Simulation summary

crystal & space group & system & expt. & theory & remark & result \\
\hline
Ca2PF & Pmmn & (010) surface, 6.4 Å film & - & LAK & - & E_vac − E_F 2.7 eV \\
TiTaMo2 & #63 & (001) surface plane, film thickness 9.0 Å & - & PET-OMAD-S (machine-learned potential) & - & specific surface energy 2.5 J/m2 \\
chalcopyrite ZnSnAs2 & #122 & Sc atom occupying a Zn lattice site (ScZn), Sc doping level: 10% & undoped ZnSnAs2 (chalcopyrite, I-42d): band gap 0.73 eV (at Γ) & r2SCAN+D3(BJ)-ATM & - & calculated largest energy gap near the Fermi level 0.532 eV; calculated gap between the highest occupied and lowest unoccupied levels 0.000 eV \\
KRbU2O6 & #225 & - & - & SevenNet-l3i5 (machine-learned potential) & - & V/N 16 Å³/atom \\
MgLaCuGa & #216 & Ag atom occupying a Mg lattice site (AgMg), 1 out of 8 & - & HSE06 & - & density of states within about 0.4 eV of the Fermi energy 0.340 states/eV per atom \\
ScRuAl5 & #123 & Pt atom occupying a Ru lattice site (PtRu), 1 out of 4 & - & r²SCAN & - & density of states within about 0.4 eV of the Fermi energy 0.313 states/eV per atom \\
InAlAsSb & #59 & neutral antisite In on the As sublattice (InAs), supercell size: 32 atoms & - & HSE06 & - & density of states within about 0.4 eV of the Fermi energy 0.322 states/eV per atom \\
Co5Cu & #187 & (11-20) surface plane, film thickness 6.2 Å & - & r²SCAN & - & magnetic moment 1.6 μB/atom \\
Li3CeSb2 & P-3m1 & Cd substituting for Li (7-fold site), 1 in 27 & - & GGA-PBEsol & - & length of lattice vector a 4.543 angstrom; c 7.259 angstrom; ⟨d⟩ from the doped site to its 7 NNs 2.888 angstrom; relative variation of the volume per atom 0.499 % \\
Ca5Sn2Sb & #69 & Zn atom occupying a Sn lattice site (ZnSn), 1 out of 8 & - & HSE06 & - & density of states within about 0.4 eV of the Fermi energy 0.338 states/eV per atom \\
GeI2 & #164 & two-dimensional (2D) nanosheet, 1-layer & - & r2SCAN+rVV10 & - & cleavage energy 0.2 J/m2 \\
MgAu6In & #187 & neutral Au interstitial (Au_i), 24-atom cell, chemical potentials of the pure elements & - & HSE06 & doubtful: it includes the strain energy of another functional's geometry & ΔE_f 2.2 eV \\